Computed values

r²SCAN run on Ti6CN5 (P-3m1, No. 164) finished: mean density of states in a window of roughly ±0.4 eV centred on EF = 0.373 states/eV per atom
PBEsol+D3(BJ) run on Ag6ZnGa (P4/mmm, No. 123) finished: mean density of states in a window of roughly ±0.4 eV centred on EF = 0.295 states/eV per atom